Computed values

Within r²SCAN, Zn3Ti2GeN6 (Cm) is found to have a mean atomic volume of 12 Å³/atom.
Within the study of adsorption in HSE06 (starting from r2SCAN's structures), the (010) surface of MnWO4 (P2/c) (slab: large) is found to have an adsorption energy E_ads of OH calculated with the HSE06 hybrid functional of 1.07 eV.
Cs8Pb7SnO12 (Pm) was studied in HSE06, where its calculated lowest direct bandgap equals 3.17 eV, its calculated band gap in the presence of spin-orbit coupling equals 3.07 eV, its volumetric mass density equals 5.68 g cm⁻³ and its formation energy ΔE_cp relative to the most competing phases equals 13 meV/atom.
Ni2BeSi (P2_1) was studied in r²SCAN, where its bulk modulus B_0 equals 204 GPa.
Within r²SCAN, TiAlGe (Cmcm) is found to have a volumetric mass density of 5.20 g cm⁻³, a formation energy ΔE_cp relative to the most competing phases of 46 meV/atom, an E_coh per atom of 4.50 eV atom⁻¹ and a density of states at the Fermi level of 0.39 per eV per atom.
Within r²SCAN, Sr16CuHf15O45F3 (R3) is found to have a formation enthalpy of -3.6 eV atom⁻¹.
Within r2SCAN+U, CrVO3 (Ibca) is found to have a mean atomic volume of 10 Å³/atom.
Ti7Co6Sn7 (R3) was studied in r²SCAN, where its modulus of rigidity equals 56 GPa and its elastic modulus (E) equals 144 GPa.